Simulation summary

Formula, Case, Method, Remark, net Ir gain per ALD cycle at a substrate temperature of 100 °C [atoms/nm²]
"thermal ALD of Ir on Ir(211) from Ir(hfac)(CO)2, then N2H4", "doses: 10 Pa for 2 s then 100 Pa for 10 s, with 5 s purges, hfac: hexafluoroacetylacetonate", a mean-field microkinetic model on r2SCAN+rVV10//rev-vdW-DF2 (worse than guessing on published processes), "this model missed its lab check; every site acts as a step edge in the model; the precursor already loosens a ligand as it lands; the model has no sink for the precursor's carbon, so any that stays limits growth; no growth of Ir, with solid C favoured; that may be false, as this functional puts deposition too far uphill", 0.0057